Computed values

Formula; Symmetry; Case; Method; Result
CoRhS4; P21/c; -; DFT-r2SCAN; bulk modulus 125 GPa
SrZnBi2; I4/mmm; (105) slab; r2SCAN+rVV10; work function 3.7 eV
Zn2Ga2O5; R3m; -; DFT-r2SCAN; bulk modulus 184 GPa
AlNbO4; P2/c; -; MPB, on r2SCAN with the gap of HSE06; shortest wavelength at which a waveguide's dispersion is anomalous 598 nm